* α-quartz SiO2 (0001), 9.1 Å thin film: HSE06@PBE ionisation energy 9.76 eV; vs measured: SiO2 (amorphous): ionisation energy = 9.4 eV
* BAs, O substituting for As in a sheet, 1 in 16: HSE06 (remark: doubtful: the run may have ended in a false, metastable or unconverged electronic or spin state) ionisation energy 4.17 eV